* (0001) surface of β-Si<sub>3</sub>N<sub>4</sub> covered with 6.0 F/nm² and 6.0 NH/nm², ligand transfer F* + Hhfac → hfac* + HF, which hands hfac to a top Si atom (originally bonded to 3 N and 1 F), 1.50 nm² supercell: RPBE//r2SCAN+rVV10 (remark: not checked against measurements) E<sub>ads</sub> of the reactant prior to reaction (more negative = stronger binding) 0.32 eV, E(adsorbed products) − E(separated reactants) 1.66 eV, reaction energy from the separated reactants to the separated products, in the surface's lowest form found 1.64 eV
* amorphous gallium zinc oxide with an atomic Ga:Zn ratio of 5:1, O atom (bonded to 2 Ga and 1 Zn; 2.86 Å from the defect) at interstitial H (charge -1; as a hydroxyl; nearest metals Ga at 2.3 Å, Ga at 2.4 Å, Ga at 2.4 Å, Zn at 2.7 Å and Ga at 3.1 Å): LAK on r2SCAN geometries (remark: such values missed their lab check; a learned potential made the glass; metals trap two of the electrons; includes a lasting rearrangement of the glass) ¹⁷O NMR quadrupolar coupling parameter C_Q 5.11 MHz
* Si(110) surface with all other surface sites capped by H, reaction Ge2H6(g) → Ge2H5* + H* (dissociative adsorption) at two top atoms that face each other across a trough (bare Si and bare Si), 1.25 nm² supercell: r2SCAN+rVV10 (remark: this method missed its lab check on barriers; a barrierless path may exist) E<sub>a</sub> from the adsorbed state 0.06 eV, ΔE<sub>TS</sub> with reactants at infinite separation as reference -0.26 eV, barrier for the reverse reaction 2.39 eV, overall energy barrier (largest rise from any state to a later one) 0.06 eV
* a regular O atom near the interface of SiO2 on Si0.75Ge0.25(001) strained to Si, 0.3 Å into the Si0.75Ge0.25 from interface 1, total charge +1, reaction: H in a bond of the channel → H on the interface's O: r2SCAN (remark: one path at one site in one model; only H's modes are counted; not checked against measurements) ZPE correction to the forward barrier (H) -0.111 eV, zero-point energy correction to the forward activation energy, with deuterium -0.078 eV, zero-point correction to the reverse barrier with hydrogen -0.197 eV, zero-point correction to the reverse barrier with deuterium -0.139 eV, change in reaction energy due to zero-point energy, for hydrogen 0.086 eV, ΔZPE of reaction for D 0.061 eV
* ferroelectric orthorhombic hafnium oxide, H–Y complex (H<sub>i</sub>–Y<sub>Hf</sub>), charge -1, spin 1/2, about C1 symmetry, nucleus: O with 4 Hf at 2.12 to 2.25 Å and 1 H at 2.32 Å, 2.32 Å from the atom with the most spin: r2SCAN on HSE06 geometries (remark: this charge is never the stable one; the electron may be partly the host's own; in a test radical the isotropic part was over 25% off the all-electron value) isotropic hyperfine interaction with the oxygen-17 nucleus -21.8 MHz, ¹⁷O dipolar hyperfine coupling T (A∥ = a<sub>iso</sub> + 2T) -7.43 MHz
* the reaction TiBr4* → TiBr3* + Br* on Al-terminated Al3Ti(110) precovered with 5.7 C2H5 per nm², 1.4 nm² cell: RPBE//rev-vdW-DF2 (remark: the barrier may be too high, as the path starts above the reactants' lowest state; the program warned about an electronic state; the layer rearranges into a higher form than its reference, and a lower one may exist; only an estimate, as no saddle converged; the reactant is unbound in this method, so this means little) transition-state energy relative to the adsorbed reactant 1.81 eV
* HfS<sub>2</sub>, P-3m1 phase, with 2.08% of S replaced by Cl (6.2 × 10^20 cm^-3), layered bulk, periodic dopants (q = 0), undoped r2SCAN+rVV10 cell, w/o SOC: LAK on r2SCAN+rVV10 geometries (remark: not checked against measurements) free-electron count per dopant 1
* a single Rh adatom at an A step (with a square microfacet) of Pd(111): transition-state theory on RPBE with PBEsol's prefactor (remark: the same calculation in r2SCAN+rVV10 missed its lab check on barriers; the adatom is metastable, as it's lower once it enters or rearranges the surface; the slab's magnetism may be an artefact; the prefactor is assumed, and may be tenfold off) per-path rate constant for interlayer exchange down the step at 25 °C 4.9e+10 s⁻¹, per-path rate constant for interlayer exchange down the step at 100 °C 1e+11 s⁻¹
* reaction CO2* → CO* + O* on Ni-terminated δ-Ni2Si(100) (axes b < a < c) precovered with 5.7 CO per nm², supercell area of 1.05 nm²: harmonic transition-state theory on rev-vdW-DF2 (remark: this method missed its lab check on clean surfaces' barriers; the layer rearranges into a higher form than its reference, and a lower one may exist) 200 °C forward rate constant, log10(k/s⁻¹) 4.6, 300 °C forward rate constant, log10(k/s⁻¹) 5.8, 400 °C forward rate constant, log10(k/s⁻¹) 6.5, log10 of the reverse rate coefficient in s⁻¹ per surface site at 300 °C, for unit coverages of the reacting species 1.2, log10 γ (reaction probability per gas-phase collision with the surface, no blocking by the layer, 300 °C) -6.2
* the gas-phase protolysis RuO(NH2)2F2 + NH3 → RuO(NH2)3F + HF: PBE0-D3(BJ)//ωB97X-D3(BJ) (ωB97X-V for some structures) (remark: the same calculation in ωB97M-V missed its lab check on activation energies) Δ‡H at 298 K (singlet PES, referenced to separated reactants) 20.5 kJ/mol
* rutile tin dioxide [P4<sub>2</sub>/mnm], In–In complex (In<sub>Sn</sub>–In<sub>Sn</sub>), charge -1, spin 1/2, about Cs symmetry, nucleus: Sn with 6 O at 2.03 to 2.09 Å, 3.71 Å from the atom with the most spin: PBEsol on HSE06 geometries (remark: the isotropic part lacks core polarization) ¹¹⁹Sn isotropic hyperfine parameter 29.7 MHz, anisotropic ¹¹⁹Sn hyperfine coupling constant b (A∥ = a + 2b) -0.25 MHz
* Si-Si bond cleavage in Si(SiH<sub>3</sub>)(OH)<sub>2</sub>-SiH<sub>3</sub> (a cluster model of silicon) by F⁻ in aqueous solution, 1 M etchant, no further explicit water, associative path: ωB97M-V/SMD//B3LYP-D4 (remark: this method missed its lab check; with so few waters the separated reactants lie too high, so the etchant seems too reactive) Gibbs free energy of association of the separated reactants into the reactant complex at 25 °C -38.8 kJ/mol, G(TS1) − G(separated reactants) for Si–F formation at 25 °C -24.4 kJ/mol, Gibbs energy change from the separated reactants to the first intermediate (adduct) at 25 °C -53.9 kJ/mol, free energy of the Si–Si cleavage transition state TS2 at 25 °C relative to the reactants at infinite separation -49.6 kJ/mol, G(INT2) − G(separated reactants) at 25 °C (bond broken, new group on the center) -58.6 kJ/mol, G<sub>rel</sub> of the 3rd TS (H transfer, T = 25 °C, zero at separated reactants) -53.9 kJ/mol